{"formula": "Ca2VN3", "sg": "C2/c", "case": "mobile holes (h⁺)", "xc": "r2SCAN + SOC", "Seebeck coefficient at 900 K and a carrier concentration of 1e+18 cm⁻³ [μV K⁻¹]": 769, "Seebeck coefficient at 900 K and a carrier concentration of 1e+19 cm⁻³ [μV K⁻¹]": 571, "Seebeck coefficient at 900 K and a carrier concentration of 1e+20 cm⁻³ [μV K⁻¹]": 373, "Seebeck coefficient at 900 K and a carrier concentration of 1e+21 cm⁻³ [μV K⁻¹]": 179}